First-principles data

When the band of the O-H stretch of hydrogen-bonded OH bonded to Si (one mode per cell) at the reacting site after the step O-SiMe3* + MoO2Cl2 → O-MoO2Cl* + SiMe3Cl (earlier: SiMe3(NMe2) binds at O-H and loses NMe2 as HNMe2) on α-cristobalite SiO2(101) surface with 4.9 single silanol groups per nm² (1.6 nm² supercell) is calculated with r2SCAN+rVV10 (remark: such values missed their lab check in r2SCAN+rVV10; the product may have lower forms), the vibrational frequency in the harmonic approximation is 3563 cm⁻¹ and the ν̃_harm with H replaced by ²H is 2597 cm⁻¹.